Calculations on Na2LiAs9 in C2/m with DFT-PBEsol (remark: doubtful: a label or description may not fit the structure that was computed) yield a mean distance from the As site to its first shell of neighbours of 2.488 Å.
Calculations on LiAs3 in C2/m with DFT-r2SCAN yield a mean distance from the As site to its first shell of neighbours of 2.576 Å.
With DFT-r2SCAN, we obtain for GaAlB2As4 in Cm a mean distance from the As site to its first shell of neighbours of 2.137 Å.
With DFT-PBEsol, we obtain for CaMn2As2 in P2_1/m (remark: doubtful) a mean distance from the As site to its first shell of neighbours of 2.579 Å.